Computed values

We ran r2SCAN ΔSCF on r2SCAN+rVV10 geometries on an Al atom (bonded to 2 C, and to F of the surface) of intact adsorbed AlMe3 on amorphous Al₂O₃ surface at a coverage of 7.2 F atoms per nm² (0.90 nm⁻² coverage) (remark: not checked against measurements; one small patch, and a learned potential made the glass; the surface is metastable, as it has a lower form; partly dissociated, with a bond stretched by over 18%; at best metastable, as a reacted form is lower; a bond of the surface opens) and found that its Al 2p3/2 chemical shift referenced to Al bonded to 3 C in trimethylaluminum (TMA) vapor is 1.32 eV, its initial-state part of the Al 2p3/2 shift (relative to Al bonded to 3 C in gaseous AlMe3) is 2.12 eV and its final-state (screening) part of the Al 2p3/2 shift (relative to Al bonded to 3 C in gaseous AlMe3) is -0.80 eV.